Calculated properties

At the HSE06 on r²SCAN+rVV10 geometries level, polar orthorhombic (Pca21) HfO2 with Nd on 6.25% of the cation sites and compensating vacancies on 1.56% of the O sites (0% biaxially strained (111) film, disorder represented by a single Hf30Nd2O63 SQS, concerted polarization flip along the tetragonal pathway) (remark: the tetragonal structure is distorted; 4f levels left out) shows a theoretical band gap (at the transition state) of 5.81 eV.
According to HSE06 on r²SCAN+rVV10 geometries, Sr-Sn co-doped wurtzite GaN with 12.5% Sr and 12.5% Sn on the cation sites (zero stress, one Ga36Sr6Sn6N48 special quasirandom structure (SQS)) (remark: this method missed its lab check) has a theoretical band gap (counting any defect levels) of 1.28 eV.
According to LDA, Sc/W co-substituted rutile TiO2 (2 Sc and 1 W per 16 f.u., each replacing one Ti) (lowest-energy configuration found, relaxed to zero stress, space group Cm) (remark: not checked against measurements; the rutile cell can't hold a distortion that may lower it) has a theoretical band gap of 1.85 eV.
At the r²SCAN level, zincblende Zn0.67Mg0.33O with 4.17% Al and 2.08% charge-compensating vacancies on the cation sublattice (zero stress, one Zn29Mg16Al2O48 special quasirandom structure (SQS)) (remark: the same calculation in HSE06 missed its lab check) shows a theoretical band gap (counting any defect levels) of 1.68 eV.
At the r²SCAN+rVV10 level, layered hexagonal (held flat) GaN with Zn on 8.33% of the cation sites and Si on 8.33% of the cation sites (clamped to the wurtzite phase's (0001) plane at +2% biaxial strain, one quasi-random Ga40Zn4Si4N48 cell) (remark: the same calculation in HSE06 missed its lab check) shows a theoretical band gap (counting any defect levels) of 1.98 eV.
According to LDA, polar orthorhombic ZrO2 (space group 29) with a cation-site Sn fraction of 6.25% (in-plane lattice fixed to the polar phase's (111) plane at 0% biaxial strain, most stable orientation of this phase, one Zr30Sn2O64 special quasirandom structure) (remark: not checked against measurements) has a theoretical band gap (counting any defect levels) of 3.61 eV.
At the HSE06 on r²SCAN+rVV10 geometries level, 6-layer WSe2 with stacking order AbA-CaC-AbA-BcB-CaC-AbA (stacking sequence read from the bottom up, capital letters denote anions) (remark: not checked against measurements) shows a theoretical band gap of 1.58 eV.
At the HSE06 on r²SCAN+rVV10 geometries level, polar orthorhombic (Pca21) HfO2 with Al on 12.5% of the cation sites and Mo on 6.25% of the cation sites (stress-free, one quasi-random Hf26Al4Mo2O64 cell, uniform polarization reversal with the polar and spacer layers swapping roles) shows a theoretical band gap (at the transition state) of 3.27 eV.
According to HSE06 on r²SCAN+rVV10 geometries, polar orthorhombic (Pca21) ZrO2 with In on 6.25% of the cation sites and compensating vacancies on 1.56% of the O sites ((001) film at 0% biaxial strain, one quasi-random Zr30In2O63 cell, uniform polarization reversal through the tetragonal structure) has a theoretical band gap (at the transition state) of 4.99 eV.
At the HSE06 on r²SCAN+rVV10 geometries level, polar orthorhombic (Pca21) HfO2 with Gd on 12.5% of the cation sites and compensating vacancies on 3.12% of the O sites (in-plane lattice fixed to the polar phase's (001) plane at 0% biaxial strain, most stable orientation of this phase, one Hf28Gd4O62 special quasirandom structure) (remark: not checked against measurements; 4f levels left out) shows a theoretical band gap (counting any defect levels) of 5.39 eV.
At the DD-PBE0 on r²SCAN+rVV10 geometries level, rocksalt CaO with 2 Ca replaced by Mg in a supercell of 16 formula units (one quasi-random cell, stress-free, space group Fmmm) (remark: not checked against measurements) shows a theoretical band gap of 6.36 eV.
According to r²SCAN+rVV10, non-polar orthorhombic (Pbcn) Hf0.5Zr0.5O2 with Ba on 6.25% of the cation sites and Nb on 12.5% of the cation sites (stress-free, one quasi-random Hf13Zr13Nb4Ba2O64 cell) (remark: not checked against measurements) has a theoretical band gap (counting any defect levels) of 3.53 eV.
At the rev-vdW-DF2 with spin-orbit coupling level, monolayer boron phosphide on a polar monolayer of α-In2Se3-type Ga2Se3 (2×2 on √3×√3 cells, rotated by 30°, the polar layer strained to fit, the polar layer's dipole away from boron phosphide, which lies on its sixfold side) (remark: not checked against measurements) shows a theoretical band gap of 0.63 eV.
According to HSE06 on r²SCAN+rVV10 geometries, polar orthorhombic (Pca21) ZrO2 with Eu on 12.5% of the cation sites and compensating vacancies on 3.12% of the O sites (zero stress, one Zr28Eu4O62 special quasirandom structure (SQS)) (remark: not checked against measurements; a more distorted form of the stress-free polar phase is lower; 4f levels left out) has a theoretical band gap (counting any defect levels) of 5.03 eV.
At the HSE06 on r²SCAN+rVV10 geometries level, polar orthorhombic (Pca21) Hf0.5Zr0.5O2 with Mg on 3.12% of the cation sites and compensating vacancies on 1.56% of the O sites (in-plane lattice fixed to the polar phase's (001) plane at +3% biaxial strain, most stable orientation of this phase, one Zr16Hf15MgO63 special quasirandom structure) (remark: not checked against measurements) shows a theoretical band gap (counting any defect levels) of 5.30 eV.
At the LDA level, layered hexagonal phase of AlN containing calcium at 16.7% and hafnium at 16.7% of the cation sites, constrained to stay flat (on a wurtzite-phase (0001) template at 0% epitaxial strain, single quasirandom Al32Ca8Hf8N48 supercell) (remark: the same calculation in HSE06 missed its lab check) shows a theoretical band gap (counting any defect levels) of 0.77 eV.